First-principles data

compound	system	functional	calculated widest gap near the Fermi level [eV]	calculated gap between filled and empty levels [eV]
HfSSe	I substituting for Se (site 1 of 3) in a sheet, 1 in 9	LDA	0.621	0.000